Calculated properties

LDA predicts that SnSi2 (space group P6/mmm) (remark: doubtful: it includes the strain energy of another functional's geometry) has a total energy with respect to the Pm structure of 256.1 meV per atom.